Computed values

Calculations on zincblende BeTe (biaxial ε∥ = +1.6%, (111) plane) with CHGNet 0.3.0+D3(BJ) (machine-learned potential) yield an atomic volume of 22.0 A^3/atom.